DFT results

compound & functional & remark & result \\
\hline
Fdd2 PdF4(010)/P6_3mc ZnO(10-10) heterointerface & r²SCAN+rVV10 with HSE06 band edges & - & valence band lineup (PdF4 measured from ZnO) -0.815 eV; conduction band lineup (PdF4 measured from ZnO) -0.381 eV \\
Sb(0001) on LiGaO2(010) (β-NaFeO2 structure) & r²SCAN+rVV10 & - & separation between the metal and substrate slabs 2.12 Å \\
I4/mcm Mo5Si3(110) on I222 Ag2BaSnS4(001) & r²SCAN+rVV10 & this method failed a lab check: work of separation & ideal work of separation 2.26 J/m2 \\
YOI on WSeTe & HSE06 with r²SCAN's spin-orbit shift & - & calculated bandgap of WSeTe 1.49 eV; calculated bandgap of YOI 4.44 eV \\
Pm-3m PbTiO3(100)/Pbam PbZrO3(100) heterointerface & r²SCAN+rVV10 with HSE06 band edges & - & valence band lineup (PbTiO3 measured from PbZrO3) -0.263 eV; conduction band lineup (PbTiO3 measured from PbZrO3) -1.09 eV \\
P2/c MgWO4(110) on F-43m InP(110) & r²SCAN+rVV10 with HSE06 band edges & - & valence band lineup (MgWO4 measured from InP) -3.06 eV; conduction band lineup (MgWO4 measured from InP) 0.372 eV \\
P6_3/mmc MoS2(0001)/Fdd2 PdF4(110) heterointerface, lattice match 2 & r²SCAN+rVV10 with HSE06 band edges & - & valence band lineup (MoS2 measured from PdF4) 1.69 eV; conduction band lineup (MoS2 measured from PdF4) 0.185 eV \\
Fm-3m HfN(100)/Pm-3m RbCaF3(100) stack & r²SCAN+rVV10 with HSE06 band edges & this method failed a lab check: a barrier's change between two metals on one substrate & φ_Bn 0.307 eV; φ_Bp 8.41 eV \\